α-cristobalite SiO2(101) slab bearing 4.9 single silanols (≡Si-OH) per square nanometer of surface, band of the bend of OH bonded to Hf and Si (mixed with the wag of NH2 bonded to Hf and N; one mode per cell) at the reacting site after the step O-HfCl3* + N2H4 → O-HfCl2(NHNH2)* + HCl (earlier: HfCl4 binds at O-H and loses Cl as HCl), supercell cross-section 1.6 nm²
functional: r2SCAN+rVV10
remark: such values missed their lab check in r2SCAN+rVV10; the product may have lower forms
harmonic wavenumber: 1064 cm-1

Si(001)-2×1 with adsorbed H on all spectator sites, band of the antisymmetric Ge-H stretch of GeH3 bonded to Ge (2 modes per cell) at the reacting site after the step Ge2H6(g) → Ge2H5* + H* (at the two atoms of one dimer (bare Si and bare Si)), supercell cross-section 2.4 nm²
functional: r2SCAN+rVV10
remark: the product may have lower forms
harmonic wavenumber (intensity-weighted mean): 2149 cm-1
anharmonic wavenumber (Morse estimate): 2072 cm-1
harmonic wavenumber with D in place of H: 1532 cm-1

β-Si3N4(0001) with surface densities of 6.0 nm⁻² for NH2 and 6.0 nm⁻² for NH, band of the antisymmetric N-H stretch of weakly hydrogen-bonded NH2 bonded to Si (2 modes per cell) at the reacting site after the step N-H* + SiPh(OMe)3 → N-SiPh(OMe)2* + MeOH, supercell cross-section 1.5 nm²
functional: rev-vdW-DF2
remark: such values missed their lab check in r2SCAN+rVV10; the product may have lower forms
harmonic wavenumber (intensity-weighted mean): 3482 cm-1

beta-gallium(III) oxide, Li–Si defect pair (Li(Ga)–Si(Ga)), charge +1, at a 4-fold site of Ga, C1 symmetry, local vibrational mode: the 2nd highest of 3, mainly a stretch of O-Si
functional: PBEsol at r2SCAN's lattice
remark: its lab check passed, but had no case like this; may lie within the host's longitudinal optical band
harmonic wavenumber: 827 cm-1